First-principles data

Task: estimate the r2SCAN result for an In atom (bonded to 5 O; 3.51 Å from the defect) at interstitial H (charge -1; as H on metal; nearest metals In at 2.0 Å, In at 2.0 Å, In at 2.5 Å, In at 3.0 Å and Zn at 3.1 Å) in amorphous mixed oxide of indium, gallium and zinc in the atomic proportions 10:1:1 (remark: such values missed their lab check, which had only other elements; a learned potential made the glass; usually not the lowest form at this charge).
Answer: quadrupole coupling constant C_Q of ¹¹⁵In 79 MHz and electric field gradient asymmetry parameter 0.37

Task: estimate the r2SCAN+rVV10 result for the reaction Ru(EtCp)2 → C14H17Ru* + H* (dissociative adsorption) on Ru(0001), with a quarter layer of O in hcp hollows (2×2) (1.01 nm² cell) (remark: this method missed its lab check on barriers).
Answer: activation energy from the adsorbed state 0.98 eV, TS energy vs. separated reactants -0.58 eV, reverse reaction barrier 0.21 eV and energetic span of the reaction path (largest rise from any state to a later one) 0.98 eV

Q: What does r2SCAN give for aluminum (Al) (Fm3̄m) (pulled along [100] under a steady isostatic pressure of 4 GPa, otherwise free to deform, stress and strain zeroed after pressurization)?
A: The bond length d of the most stretched Al–Al pair at a tensile strain of 12.5% is 2.926 angstrom, the bond length d of the most stretched Al–Al pair at a tensile strain of 15% is 2.959 angstrom and the bond length d of the most stretched Al–Al pair at a tensile strain of 17.5% is 2.993 angstrom.

Q: What does LAK + Boltzmann transport with a constant mean free path give for ZrPd (Cmcm) (r2SCAN structure, axes a < c < b) (remark: not checked against measurements; the lattice has imaginary phonons at 295 K in one or more functionals)?
A: The transverse Lorentz-force magnetoresistance Δρ/ρ (mean over three axes, B × MFP = 100 T nm) is 1.1 %, the transverse Lorentz-force magnetoresistance Δρ/ρ (mean over three axes, B × MFP = 1000 T nm) is 33 %, the longitudinal orbital MR (three-axis average, field × mean free path = 100 T nm) is 0.55 % and the longitudinal orbital MR (three-axis average, field × mean free path = 1000 T nm) is 16 %.

Q: What does HSE06 give for interstitial F in amorphous InGaZnO4 (at a site where it rests at charge -1 as a fluoride ion, with F bonded to Ga at 1.88 Å, In at 2.39 Å, Fermi level at the conduction band minimum, against ½F2) (remark: a learned potential made the glass; not checked against measurements; one site in one model; includes a lasting rearrangement of the glass)?
A: The energy required to form the defect in charge state -1 is -3.29 eV.

Task: estimate the transition-state theory on r2SCAN+rVV10 result for the reaction [C6H6N]* + HfCp2Cl2 → Cl* + [C6H6N]Hf(C5H5)2Cl (HfCp2Cl2 = dichlorobis(cyclopentadienyl)hafnium) at a full inhibitor layer of aniline (bound by aniline + OH* → C6H6N* + H2O; 4.2 per nm²), less one molecule per cell, on amorphous HfO2 with 6.7 OH per nm² (1.19 nm² cell, gas at 10 Pa) (remark: not checked against measurements; one patch of a glass that a learned potential made; with estimated vibrations).
Answer: −kB d ln k_des/d(1/T) of the gaseous product at 250 °C 1.23 eV, log10 of the product desorption prefactor in s⁻¹ (250 °C) 17.9 and base-10 logarithm of the product desorption rate constant in s⁻¹ at 250 °C 6.0

Q: What does PBEsol at r2SCAN's lattice give for the H-H pair (Hᵢ–Hᵢ) in rutile titanium dioxide (charge +2, C1 symmetry, local vibrational mode: the 2nd highest of 4, mainly a stretch of O-H) (remark: the perfect host has unstable modes in r2SCAN)?
A: The ν_harm is 3280 1/cm.

Q: What does PBEsol ΔSCF on r2SCAN+rVV10 geometries give for a C atom (bonded to 2 H, O and C; one of 4 alike) of intact adsorbed Si(OEt)4 on bare Rh(111) slab (at a coverage of 1.01/nm²) (remark: its lab check passed, but had no case like this; the hole is probably overscreened in this small cell)?
A: The BE(C 1s) relative to the Fermi edge with single-line experimental calibration is 286.52 eV.

Task: estimate the rev-vdW-DF2//r2SCAN+rVV10 result for the reaction N-SiH3* + NH3 → N-SiH2(NH2)* + H2 (co-reactant's ligand exchange; following N-H* + SiH3(NiPr2) → N-SiH3* + HNiPr2; the grafted Si is bonded to one NH of the surface) on β-Si₃N₄(0001) with mixed NH₂ (6.0 per nm²) and NH (6.0 per nm²) termination (1.50 nm² simulation cell) (remark: r2SCAN+rVV10 missed its lab check on barriers).
Answer: activation energy from the adsorbed state 1.37 eV, TS energy vs. separated reactants 1.14 eV and energy barrier of the reverse surface reaction, from adsorbed products 1.68 eV

Task: estimate the PBE0-D3(BJ)//ωB97X-D3(BJ) result for the gas-phase DEA channel As(SH)₂ + e⁻ → As(SH) + SH⁻ (remark: not checked against measurements).
Answer: thermochemical threshold Eth(0 K) 0.40 eV

Task: estimate the PBE0-D3(BJ)/SMD//B3LYP-D4 with no outer waters result for the aqueous conversion of [Co(C2H3O2)(H2O)5]²⁺ (octahedral, singlet, ligand bound by 1 carboxyl O) to [Co(C2H4O2)(OH)(H2O)4]²⁺ (octahedral, quintet, ligand bound by 1 carboxyl O, protonated at carboxyl O) (balanced by liquid water; ligand, in any protonation state: acetate) (remark: not checked against measurements).
Answer: standard ΔG at 25 °C 6.7 kJ/mol

Task: estimate the RPBE on r2SCAN+rVV10 geometries result for one Nb atom on free-standing monolayer 1H-WS2 with a vacancy of one W and three of its S neighbours (cut from the upper face) (remark: not checked against measurements; leaving the opening costs more).
Answer: bottom-to-top penetration barrier (Eb) from the as-landed adsorbed state 0.85 eV

Task: estimate the PBEsol on r2SCAN geometries result for the IDB* inversion domain boundary on (101̄0) in indium phosphide (InP) (P6₃mc) (remark: not checked against measurements).
Answer: fault energy per unit area 169 mJ/m²

Q: What does r2SCAN+rVV10 give for hexafluoroacetylacetone (enol) adsorbed on bare Mo(110) (molecular adsorbate, areal density 0.89 nm⁻²)?
A: The d_min(O_ads-Mo_surf) is 2.10 angstrom, the d_min(C_ads-Mo_surf) is 2.16 angstrom, the largest Δr(C–O) upon adsorption is 0.173 angstrom, the largest adsorption-induced change in C-C bond length is 0.106 angstrom and the largest Δr(C–F) upon adsorption is 0.042 angstrom.

Task: estimate the r2SCAN + defect scattering theory result for Si-site B (B_Si) in cobalt monosilicide (CoSi) (P2₁3) (remark: not checked against measurements; only the initial slope, as a whole at.% may add far less; may not be converged with the cell's size).
Answer: residual resistivity per atomic percent in the dilute limit 74.7 μΩ cm per at.%

Task: estimate the PBEsol on r2SCAN+rVV10 geometries result for perovskite BaTiO3 with 1 N for O and 1 F for O in 8 formula units (lowest arrangement found, stress-free, space group Cm, pseudocubic axes a ≤ b ≤ c) (remark: not checked against measurements).
Answer: mean Born effective charge Z*aa of O -3.22 e, ⟨Z*bb⟩ of O -3.22 e, mean Z*cc(O) -2.66 e, mean Born effective charge Z*aa of N -1.98 e, ⟨Z*bb⟩ of N -1.98 e and mean Z*cc(N) -6.09 e

Q: What does HSE06-D3(BJ)//r2SCAN+rVV10 give for a neutral C atom on Si's site in clean Si(001)-2×1, strained by −3.0% in its plane (computational cell spanning 2.22 nm^2) (remark: includes a rearrangement of the surface; its k-points omit Γ, so the gap may be too wide)?
A: The calculated gap of the thin slab with its surface states (with C in the third atomic layer (under a dimer row)) is 1.09 eV, the highest occupied level of the slab (with C in the third atomic layer (under a dimer row), relative to vacuum) is -5.44 eV, the lowest unoccupied level of the slab (with C in the third atomic layer (under a dimer row), relative to vacuum) is -4.35 eV, the calculated gap of the thin slab with its surface states (with C in the ninth atomic layer) is 1.06 eV, the highest occupied level of the slab (with C in the ninth atomic layer, relative to vacuum) is -5.44 eV and the lowest unoccupied level of the slab (with C in the ninth atomic layer, relative to vacuum) is -4.38 eV.

Task: estimate the RPBE//r2SCAN+rVV10 result for the reaction Sn (adatom) + Ga (top layer) → Sn (top layer) + Ga (adatom) (an adatom's exchange into the top layer) on clean (110) surface of GaAs (1.35 nm² simulation cell) (remark: not checked against measurements).
Answer: reaction barrier 0.95 eV and reverse reaction barrier 1.12 eV

Task: estimate the ωB97M-V/SMD//B3LYP-D4 result for Si–O scission (cluster: Si(CH₃)(OH)₂-OSiH₃, model for: low-k SiCOH, etchant: aq. F⁻) (with 3 extra explicit water molecules and 1 M etchant, via an associative route) (remark: this method missed its lab check).
Answer: Eel(reactant complex) − Eel(separated reactants) -57.8 kJ/mol, TS1 electronic energy relative to the free reactants (Si-F bond forms) -8.6 kJ/mol, electronic energy of INT (adduct) relative to infinitely separated reactants -40.0 kJ/mol, electronic energy of the silicon–oxygen bond cleavage transition state (TS2) referenced to the infinitely separated reactants -15.4 kJ/mol and E_elec(PC) rel. to isolated reactants -40.0 kJ/mol

Task: estimate the PBEsol result for NiTaGe (Pnma) (structure optimized with r2SCAN, axes chosen so that c > a > b).
Answer: ρ₀λ product along a (constant mean free path approximation) 13.8 ×10⁻¹⁶ Ω m², ρλ along the b axis at constant λ 23.8 ×10⁻¹⁶ Ω m², ρ₀λ product along c (constant mean free path approximation) 23.3 ×10⁻¹⁶ Ω m² and ρ·λ (constant-MFP model, with ρ taken as 3/Tr σ) 19.0 ×10⁻¹⁶ Ω m²

Task: estimate the optB88-vdW on rev-vdW-DF2 geometries result for an ordered monolayer of the thiol C11H24S (R-SH → RS* + ½ H2, R = undecyl) on adsorbate-free Cu(100) surface (3.94 molecules/nm², 1 per cell) (remark: this kind of calculation missed its lab check; without the metal adatoms that real thiolates bind; such changes were mostly too negative; noisy by about 0.05 eV).
Answer: work-function modification Δϕ due to the coating -1.47 eV

Task: estimate the r2SCAN+rVV10 result for aluminum and germanium co-doped monoclinic Hf₀.₅Zr₀.₅O₂ (P21/c) on 6.25% and 3.12% of cation sites respectively, with 1.56% of O sites vacant for charge compensation (stress-free, Zr₁₅Hf₁₄Al₂GeO₆₃ SQS supercell, one configuration).
Answer: Z*(Al), mean 3.39 e, Z*(Hf), mean 5.11 e, Z*(Zr), mean 5.20 e, Z*(Ge), mean 4.43 e and Z*(O), mean -2.55 e

Task: estimate the ωB97M-V//ωB97X-D3(BJ) result for gaseous GaMe2(OSiH3) (name: dimethyl(siloxo)gallium).
Answer: C 2p component of the MO emptied upon vertical ionization 54 %, O 2p component of the MO emptied upon vertical ionization 24 %, H 1s component of the MO emptied upon vertical ionization 10 %, Ga 4p component of the MO emptied upon vertical ionization 5 % and RMS radius of the vertically ionized orbital 2.2 angstrom

Task: estimate the ωB97M-V/C-PCM//B3LYP-D4 with no outer waters result for the complex formation step NH₂OH + [Y(H₂O)₈]³⁺ ⇌ [Y(NH₂OH)(H₂O)₇]³⁺ + H₂O in aqueous medium (ligand, in any protonation state: hydroxylamine) (remark: the same calculation in ωB97M-V/SMD missed its lab check).
Answer: log K for binding at 25 °C 0.9

Q: What does HISS give for the vacancy-Mn pair (V_Ga–Mn_Ga) in hexagonal gallium nitride (μ_tot(q = +1) = 4 μB, μ_tot(q = 0) = 5 μB) (remark: the spin is unsure; this method missed its lab check)?
A: The (+1/0) charge transition level above the VBM is 0.85 eV and the (+1/0) charge transition level below the CBM is 3.21 eV.

Q: What does ωB97M-V/C-PCM//B3LYP-D4 with no outer waters give for the aqueous ligand substitution [In(C₂H₇NO)(H₂O)₄]³⁺ + C₂H₇NO → [In(C₂H₇NO)₂(H₂O)₂]³⁺ + 2 H₂O (ligand, in any protonation state: ethanolamine) (remark: the same calculation in ωB97M-V/SMD missed its lab check)?
A: The log K for binding at 25 °C is 11.1.

Q: What does PBEsol give for the solute element Cd at the (111)-oriented free surface of palladium (Pd) (Fm3̄m) (unreconstructed vicinal (557), A-type steps, 13.4 Å terraces, Cd substituting for a step-edge Pd atom, one per 8.2 Å of step length) (remark: converged only to about 0.04 eV)?
A: The work-function shift Δφ with respect to the clean surface is -0.14 eV.

Task: estimate the LAK on r2SCAN geometries result for an O atom (bonded to 4 In; 2.63 Å from the defect) at an O vacancy (charge 0; the missing O was bonded to 2 In and 1 Ga; nearest metals In at 1.5 Å, In at 1.6 Å, Ga at 2.9 Å, Ga at 3.1 Å and In at 3.4 Å) in amorphous mixed oxide of indium, gallium and zinc in the atomic proportions 3:1:2 (remark: such values missed their lab check; a learned potential made the glass; it may ionize in a larger cell; includes a lasting rearrangement of the glass).
Answer: ¹⁷O quadrupole coupling constant (C_Q) -1.91 MHz

Q: What does r2SCAN-D4//ωB97X-D3(BJ) give for the gas-phase dissociative electron attachment e⁻ + InH2(NMe2) → InH(NMe2)⁻ + H (remark: not checked against measurements)?
A: The thermochemical threshold Eth(0 K) is 1.33 eV.

Q: What does DD-r2SCAN give for the vacancy-F pair (V_O–F_O) in hafnon (hafnium silicate) (at the energy minimum of the migration path) (remark: a rival form or path lies close; not checked against measurements)?
A: The relaxation volume ΔV_rel of the +1 charge state, Fermi energy at the valence band edge is -2.8 Å3 and the charge-state +1 relaxation volume, Fermi level pinned to the conduction band edge is 1.1 Å3.

Q: What does PBE0-D3(BJ) on r2SCAN+rVV10 geometries give for the reaction Si-Si + HF → Si-F + H-Si of one molecule with one Si-Si bond in silicon-rich a-SiN:H ([H] = 13 at.%, cell composition Si₅₂N₅₆H₁₆) (at one 2.56 Å bond picked for a low transition state, with the attacked Si bonded to 1 H, 2 N and 1 Si, and the leaving Si to 1 N and 3 Si at angles of 89°, 118° and 126° to the bond) (remark: barely checked against measurements; the glass is a bond-switching model; other bonds change too; probably about 0.2 eV too low, to judge by coupled cluster on molecules; the highest of 4 saddles; a higher saddle may lie on the way)?
A: The energy of the transition state with respect to the separated reactants (free molecule and glass) is 0.35 eV and the reaction barrier measured from the molecule's most stable state beside the bond is 1.01 eV.

Task: estimate the HSE06 result for (Mg, Ta)-codoped w-AlN with Mg on 4.17% and Ta on 2.08% of cation sites (fully relaxed, single Al₄₅Mg₂TaN₄₈ SQS, single domain) (remark: not checked against measurements).
Answer: elastic constant C11 388 GPa, elastic constant C12 139 GPa, elastic constant C13 112 GPa, elastic constant C33 350 GPa and elastic constant C44 117 GPa